Calculated properties

When phosphorus-doped R3m InGaZnO4 with a dopant concentration of 1.4×10²¹ cm⁻³ (11.1% of the zinc sites) (non-SOC calculation, crystal with distinct Ga and Zn layers, ordered array of charge-neutral dopants, local symmetry C_s, undoped lattice constants from r2SCAN) is calculated with HSE06 on r²SCAN geometries (remark: not checked against measurements; the host is distorted throughout the cell; another form is close in energy, and other methods may prefer it; the valence band edge is ill-defined), the theoretical average energy of the lowest dopant band in the gap above the VB edge is 0.20 eV, the theoretical bottom of the lowest impurity band in the gap, above the valence band edge is 0.15 eV, the theoretical lowest in-gap IB top above the VBM is 0.25 eV, the occupation of the lowest impurity band in the band gap is 100 %, the PDOS weight on P of the lowest in-gap impurity state is 0.0 % and the P-neighbor fraction of the lowest IB in the gap is 29 %.
We ran TASK on r²SCAN geometries on MgZnO2, Pmc2₁ phase, with 12.5% of Zn replaced by Sn (2.6 × 10^21 cm^-3) (ordered alloy, neutral dopants in a periodic supercell, undoped r2SCAN lattice parameters, without SOC) (remark: not checked against measurements; the host is distorted throughout the cell) and found that its theoretical average energy of the lowest dopant band in the gap above the VB edge is 0.09 eV, its theoretical bottom of the lowest impurity band in the gap, above the valence band edge is -0.02 eV, its theoretical lowest in-gap IB top above the VBM is 0.15 eV, its occupation of the lowest impurity band in the band gap is 100 %, its PDOS weight on Sn of the lowest in-gap impurity state is 7 % and its Sn-neighbor fraction of the lowest IB in the gap is 20 %.
When In2O3 (Ia-3) with As on 3.12% of the In sites (9.5×10²⁰ cm⁻³) (periodic array of neutral dopants, site beside 6 O, at the undoped r2SCAN lattice, site symmetry 1, no spin-orbit coupling) is calculated with r2SCAN (remark: not checked against measurements; another form is close in energy, and other methods may prefer it), the theoretical average energy of the lowest dopant band in the gap above the VB edge is 0.06 eV, the theoretical bottom of the lowest impurity band in the gap, above the valence band edge is 0.05 eV, the theoretical lowest in-gap IB top above the VBM is 0.080 eV, the occupation of the lowest impurity band in the band gap is 100 %, the PDOS weight on As of the lowest in-gap impurity state is 0.0 % and the As-neighbor fraction of the lowest IB in the gap is 25 %.